Simulation summary

MnPtCo3Ni3 (Amm2), +0.5% biaxial strain in the (010) plane
functional: PBEsol
atomic volume: 11.4 Å³ per atom

HgMg₃S₄ (R3m)
functional: GAM
atomic volume: 24.1 Å³ per atom